First-principles data

We ran HSE06-D3(BJ)//r2SCAN+rVV10 on the reaction Si-H* + InEt3 → Si-InEt2* + C2H6 (ligand exchange on a hydrogen-ended surface) on Si(100)-2×1 slab with the dangling bond of every dimer atom saturated by one H (1.18 nm² cell) (remark: not checked against measurements) and found that its forward barrier from the adsorbed state is 0.93 eV, its ΔE$_{TS}$ (vs. separated reactants) is 0.10 eV, its transition-state energy relative to the adsorbed products is 1.96 eV and its overall energy barrier including desorption (largest rise from any state to a subsequent one) is 0.93 eV.

When an N vacancy with added 2 F near the interface of Si3N4 on the polar faces of GaN (1.4 Å into the amorphous Si3N4 from interface 2, the N face, (000-1), of GaN against Si3N4) is calculated with HISS (remark: one site in one model; not checked against measurements), the E$_{B}$ (positive = exothermic binding) from 2 atomic F, same charge +1 on both sides of the reaction is 9.61 eV, the E$_{B}$ (positive = exothermic binding) from 2 atomic F, same charge 0 on both sides of the reaction is 10.01 eV, the E$_{B}$ (positive = exothermic binding) from 2 atomic F, same charge -1 on both sides of the reaction is 10.91 eV, the energy released on binding 2 free F atoms, E$_{F}$ = E$_{VBM}$ of GaN is 10.79 eV, the binding energy relative to 2 atomic F (positive if bound), Fermi level at the center of the GaN bandgap is 9.61 eV and the E$_{b}$ relative to 2 isolated F atoms (E$_{b}$ > 0 if bound), E$_{F}$ at the conduction band minimum of GaN is 10.91 eV.

We ran r2SCAN+rVV10//rev-vdW-DF2 on the surface reaction SiHF$_{2}$_ads → SiHF_ads + F_ads on Ti$_{5}$Si$_{3}$(0001), Si/Ti termination (remark: the same calculation in rev-vdW-DF2 missed its lab check; run without spin, with rev-vdW-DF2's change with spin added; the program warned about an electronic state; the barrier may be too low, as DFT didn't follow the whole path) and found that its activation energy from the adsorbed reactant is 0.51 eV.

When a regular O atom near the interface of Al2O3 on cation-terminated In0.5Ga0.5As(001) (0.8 Å into the amorphous Al2O3 from interface 2, the lower cation-terminated (001) face of In0.5Ga0.5As against Al2O3, total charge +1, reaction: H in a bond of the channel → H on the interface's O) is calculated with HISS (remark: one path at one site in one model; the bonds that change differ from those named; the products have a lower arrangement; not checked against measurements), the reverse barrier is 1.11 eV and the ΔE = E$_{final}$ − E$_{initial}$ is -0.01 eV.

When a surface O atom (bonded to 2 Al, and to Hf of the adsorbate; level with the adsorbate-free surface's top heavy atom; one of 2 alike) beside the adsorbed product of the step O-H* + O-Hf(OH)3* → (O)2Hf(OH)2* + H2O (earlier: HfCl4 binds at O-H and loses Cl as HCl, then H2O replaces the grafted group's Cl with OH, releasing HCl (three times)) on hydroxyl-terminated α-Al$_{2}$O$_{3}$(0001) at a bridging OH coverage of 15.3 nm⁻² (coverage 0.73 per nm²) is calculated with r2SCAN on r2SCAN+rVV10 geometries (remark: the product may have lower forms), the ground-state QTAIM charge of O is -1.46 e, the net Bader charge of the core-ionized oxygen atom, core-hole charge included is -0.85 e and the range (max − min) of O 1s shifts over like atoms in the initial-state approximation is 0.34 eV.

When an In atom (with a share of the trapped electrons; neighbours O at 2.09, 2.11, 2.25 and 2.33 Å; nearest metal Ga at 2.63 Å; 2.56 Å from the defect) at interstitial H (charge -1; as a hydroxyl; nearest metals Ga at 2.4 Å, In at 2.6 Å, Ga at 2.6 Å, Ga at 2.9 Å and In at 3.2 Å) in amorphous oxide of In and Ga in the atomic ratio 1:5 is calculated with LAK on r2SCAN geometries (remark: such values missed their lab check, which had only other elements; a learned potential made the glass; metals trap two of the electrons, and in HSE06 such forms are almost never as stable as charge +1; includes a lasting rearrangement of the glass), the ¹¹⁵In NMR quadrupolar coupling parameter C_Q is 439 MHz and the η$_{Q}$ is 0.16.

When a recoiling B atom in BN [F-43m] (bonded to 4 N, 184-atom cell at 0 K, kicked about 3° off [-1-1-1], 68° from pointing at a bonded neighbour, on a line that passes 0.2 Å from the N atom 4.7 Å ahead) is calculated with r2SCAN molecular dynamics (remark: not checked against measurements; from the kinematics of one head-on collision with a free atom), the minimum incident H ion energy to transfer the threshold displacement energy (any surviving defect) is 189 eV, the minimum incident He ion energy to transfer the threshold displacement energy (any surviving defect) is 74.8 eV, the minimum incident B ion energy to transfer the threshold displacement energy (any surviving defect) is 59.0 eV, the minimum incident F ion energy to transfer the threshold displacement energy (any surviving defect) is 63.8 eV, the minimum incident Ar ion energy to transfer the threshold displacement energy (any surviving defect) is 88.0 eV and the minimum incident As ion energy to transfer the threshold displacement energy (any surviving defect) is 134 eV.

When an As-on-N substitution in wurtzite indium mononitride (neutral) is calculated with r²SCAN, the nearest-neighbor As–In distance (3 In atoms) is 2.49 Å, the harmonic arsenic–indium stretch constant for the 3 closest indium atoms is 9.1 eV/Å², the 4th shortest As–In interatomic distance is 2.51 Å and the k$_{stretch}$(As–In) for the 4th nearest In is 8.3 eV/Å².